Computed values

r²SCAN+rVV10 run on La4CSe2S in P2/m, monoclinic finished: ħω_p = 2.82 eV, √⟨v_F²⟩ = 4.75 ×10⁵ m/s, ρ0 × λ = 31.8 ×10⁻¹⁶ Ω m², ωp,min = 2.57 eV, largest principal plasma frequency = 3.13 eV, ρλ product along the best axis = 26.2 ×10⁻¹⁶ Ω m²
r2SCAN run on V4Ti2C3S3 in C2/c, monoclinic finished: ħω_p = 2.01 eV, √⟨v_F²⟩ = 2.12 ×10⁵ m/s, ρ0 × λ = 26.8 ×10⁻¹⁶ Ω m², ωp,min = 1.31 eV, largest principal plasma frequency = 2.29 eV, ρλ product along the best axis = 20.9 ×10⁻¹⁶ Ω m²
r²SCAN+rVV10 run on Cs2PdAt6 in Fm-3m finished: ħω_p = 1.36 eV, √⟨v_F²⟩ = 2.71 ×10⁵ m/s, ρ0 × λ = 85.4 ×10⁻¹⁶ Ω m²
r2SCAN run on RhMg3Y in P2_1/m, monoclinic finished: ħω_p = 3.74 eV, √⟨v_F²⟩ = 5.27 ×10⁵ m/s, ρ0 × λ = 19.7 ×10⁻¹⁶ Ω m², ωp,min = 3.46 eV, largest principal plasma frequency = 3.98 eV, ρλ product along the best axis = 18.1 ×10⁻¹⁶ Ω m²